Calculated properties

We ran PET-OMat-S (machine-learned potential) on CaLa5 [C2/m] (remark: without LO-TO splitting) and found that its highest-frequency Γ mode without LO–TO splitting is 144 1/cm. We ran MACE-MPA-0 (machine-learned potential) on Ge3SSeTe [Cm] (remark: without LO-TO splitting) and found that its highest-frequency Γ mode without LO–TO splitting is 234 1/cm. We ran DFT (PBEsol) on CdSiCTe [R3m] (remark: without LO-TO splitting) and found that its highest-frequency Γ mode without LO–TO splitting is 865 1/cm. When HfSnS2Se2 [Pm] is calculated with PET-OMat-S+D3(BJ) (machine-learned potential) (remark: without LO-TO splitting), the highest-frequency Γ mode without LO–TO splitting is 301 1/cm. When Zn5SeTe4 [Imm2] is calculated with PET-OMat-S (machine-learned potential) (remark: without LO-TO splitting), the highest-frequency Γ mode without LO–TO splitting is 200 1/cm. When W3Ge2Si4 [C2/m] is calculated with DFT (PBEsol) (remark: without LO-TO splitting), the highest-frequency Γ mode without LO–TO splitting is 413 1/cm. We ran PET-OMat-S (machine-learned potential) on CsInTe3 [P21/c] (remark: without LO-TO splitting) and found that its highest-frequency Γ mode without LO–TO splitting is 172 1/cm. When Y2ScAlN4 [R3m] is calculated with MACE-MPA-0 (machine-learned potential) (remark: without LO-TO splitting), the highest-frequency Γ mode without LO–TO splitting is 619 1/cm.